appearance of Cl⁺ from gaseous SO2Cl2 under electron impact (co-products: SO2Cl + 2 e⁻) by B2GP-PLYP-D3(BJ)//ωB97X-D3(BJ) (remark: not checked against measurements) => thermochemical reaction threshold ΔE(0 K) 15.33 eV
polar dissociation of an isolated TaO2Br molecule to TaO2⁺ and Br⁻ by electron impact by r2SCAN-D4//ωB97X-D3(BJ) (remark: not checked against measurements) => thermochemical reaction threshold ΔE(0 K) 9.38 eV
gas-phase ion-pair formation e⁻ + BMe2(OH) → BMe(OH)⁺ + CH3⁻ + e⁻ by PBE0-D3(BJ)//ωB97X-D3(BJ) (remark: not checked against measurements) => thermochemical reaction threshold ΔE(0 K) 10.61 eV
gas-phase dissociative electron attachment e⁻ + AcOnBu → CH3CH2CH2CH2O⁻ + CH3CO, parent molecule: butyl acetate by B2GP-PLYP-D3(BJ)//ωB97X-D3(BJ) (remark: not checked against measurements) => thermochemical reaction threshold ΔE(0 K) 2.48 eV
the gas-phase dissociative ionization e⁻ + BI2 → BI + I⁺ + 2 e⁻ by PBE0-D3(BJ)//ωB97X-D3(BJ) (remark: not checked against measurements) => thermochemical reaction threshold ΔE(0 K) 12.83 eV
gas-phase dissociative ionization e⁻ + SiMe2(NEtMe) → SiMe2 + NEtMe⁺ (rearranged) + 2 e⁻ by ωB97M-V//ωB97X-D3(BJ) (remark: not checked against measurements) => thermochemical reaction threshold ΔE(0 K) 7.93 eV
e + TaFCl2 → Cl + TaFCl+ + 2e (dissociative ionization, gas phase) by ωB97M-V//ωB97X-D3(BJ) (remark: not checked against measurements; a ground state's spin is unsure; spin-contaminated) => thermochemical reaction threshold ΔE(0 K) 12.88 eV
gas-phase dissociative electron attachment e⁻ + InMe(NH2)2 → In(NH2)2 + CH3⁻ by PBE0-D3(BJ)//ωB97X-D3(BJ) (remark: not checked against measurements) => thermochemical reaction threshold ΔE(0 K) 2.69 eV